Calculated properties

| Crystal | Symmetry | System | Method | Remark | Result |
|---|---|---|---|---|---|
| the reaction Mo(C6H6)2* → Mo(cyclo[CCHCHCHCHCH])(C6H6)* + H* on Mo(321) precovered with 1.2 C6H6 per nm² | - | 1.67 nm² cell | r²SCAN+rVV10//rev-vdW-DF2 | the same calculation in rev-vdW-DF2 missed its lab check on clean surfaces' barriers; an adsorbate's ring lies on the surface, and has nearly left its metal; DFT didn't follow the whole path | E$_{TS}$ − E$_{IS}$, with the adsorbed reactant as initial state 0.32 eV |
| amorphous In-Ga oxide (In:Ga = 1:5) | - | O atom (bonded to 1 In and 2 Ga; 2.76 Å from the defect) at an O vacancy (charge 0; the missing O was bonded to 1 In and 2 Ga; nearest metals Ga at 1.4 Å, In at 1.7 Å, Ga at 2.6 Å, Ga at 3.5 Å and Ga at 3.5 Å) | HSE06 on r²SCAN geometries | such values missed their lab check; a learned potential made the glass; includes a lasting rearrangement of the glass | nuclear quadrupole coupling constant C_Q of ¹⁷O 4.76 MHz |
| monoclinic InGaZnO$_{4}$ | P2/m, no. 10 | defect pair of a substitutional W impurity at the In site and a substitutional Mg impurity at the Zn site (WIn–MgZn), Ga and Zn ordered in rows, charge +2, spin 1/2, on the In site with 6 O at a mean 2.19 Å, about C1 symmetry, nucleus: Ga with 5 O at 1.85 to 2.11 Å, 3.63 Å from the atom with the most spin | DD-PBE0 on HSE06 geometries | sensitive to the k-mesh; the isotropic part lacks core polarization | A$_{iso}$(⁶⁹Ga) 27.7 MHz; ⁶⁹Ga anisotropic hyperfine parameter b (A∥ = a + 2b) 1.43 MHz |
| cubic ZrC | Fm$\bar{3}$m, no. 225 | vacancy-mediated Ge diffusion, C-site substitutional–vacancy pair, vacancy also on the C site | r²SCAN | - | Q$_{B}$(Ge, TS) from Bader charge analysis -0.79 e; magnetic moment of Ge at the transition state 0 Bohr magnetons; defect relaxation volume in the saddle-point configuration 21.9 Å^3; closest Ge-C contact in the saddle-point configuration 1.95 Å |
| Cl at the Σ3 (111)[1-10] symmetric tilt grain boundary in bcc W | - | one solute atom per 0.70 nm² | PBEsol | the same calculation in r2SCAN missed its lab check | min E$_{seg}$ vs. substitutional solute in bulk W (E$_{seg}$ < 0: segregation favored) -2.16 eV |
| monoclinic HfO$_{2}$ | P2$_{1}$/c, no. 14 | defect pair of a substitutional Sc impurity at the Hf site and a substitutional Nb impurity at the Hf site (ScHf–NbHf), charge -1, spin 1/2, about C1 symmetry, nucleus: O with 1 Nb at 1.96 Å, 1 Hf at 2.10 Å and 1 Sc at 2.10 Å, 1.96 Å from the atom with the most spin | r²SCAN on HSE06 geometries | in a test radical the isotropic part was over 25% off the all-electron value | ¹⁷O isotropic hyperfine coupling constant 0.82 MHz; anisotropic part b of the ¹⁷O hyperfine interaction (A∥ = a$_{iso}$ + 2b) -4.36 MHz |
| S-decorated O vacancy close to the interface of HfO$_{2}$ on Si(001) | - | 0.3 Å into amorphous HfO$_{2}$ from interface 1, the upper Si(001) face against HfO$_{2}$ | r²SCAN | one site in one model; the defect moves or rebonds away from this site; a nearby site is lower; not checked against measurements | S binding energy at fixed charge state q = 0 (free-atom reference, positive = bound) 4.96 eV; S binding energy with respect to the isolated atom, Fermi energy at the centre of the Si band gap (positive if binding is favourable) 4.96 eV; E$_{bind}$ (isolated S atom reference, E$_{F}$ = E$_{CBM}$(Si), > 0 if bound) 4.96 eV |
| Si impurity in a Σ5(001) twist boundary of FCC Al | - | dopant on Al site, 1.25 dopant atoms/nm² | r²SCAN + Landauer transport | this method missed its lab check on pure metals' clean boundaries; the solute changed the boundary's structure; may not be converged | ΔRA relative to the clean boundary 0.011 fΩ m²; area-normalized resistance 0.293 fΩ m²; mean probability of electron backscattering at the interface 30.0 %; Landauer conductance per unit cross-sectional area 1.025 ×10¹⁵ S/m² |
| hexagonal ZrB$_{2}$ | P6/mmm, no. 191 | vacancy-mediated Pt diffusion, Zr-site substitutional–vacancy pair, vacancy also on the Zr site | optB86b-vdW on r²SCAN geometries | not checked against measurements; an upper bound; activation energies built on it missed their lab check | activation energy for migration within the (001) plane 4.50 eV; highest transition-state energy among the impurity hops, referenced to the ground-state impurity–vacancy complex 1.19 eV |
| SiBr3CH3 adsorbed on Si-terminated HfSi(210) (axes b < c < a) | - | - | rev-vdW-DF2 | - | ZPE change on adsorption 0.01 eV; total net Bader charge summed over the adsorbate atoms -0.12 e; ΔΦ$_{ads}$ at an area of 1.07 nm² per adsorbate -0.54 eV; harmonic ν$_{max}$ of the adsorbate 3034 1/cm |
| monoclinic ZrO$_{2}$ | P2$_{1}$/c, no. 14 | substitutional C impurity at the O site (CO), O site in a shell of 3 Zr, mean radius 2.09 Å, charge states +5 and +4 with net moments of 1 μB and 0 μB respectively, the +5 state being metastable | DD-r²SCAN | it has rearranged away from the named sites; one charge is never the lowest (negative U); one vibration describes it poorly; such values missed their lab check | Huang–Rhys S of the final charge state +5 after a vertical transition at the geometry of charge state +4 25; effective phonon energy ħΩ in charge state +5, along the +5/+4 configuration coordinate 82 meV; Huang–Rhys S of the final charge state +4 after a vertical transition at the geometry of charge state +5 39; effective phonon energy ħΩ in charge state +4, along the +5/+4 configuration coordinate 45 meV; emission bandwidth at 0 K for electron capture by a center of charge +5 0.46 eV |
| gaseous AlO2 | - | name: aluminium dioxide | binary-encounter-Bethe (BEB) theory on G0W0 levels//ωB97X-D3(BJ) | not checked against measurements | peak position of the electron-impact ionization cross section 80 eV |